[HSE06] monoclinic Na2PdBr4 (No. 14): calculated E_gap = 2.31 eV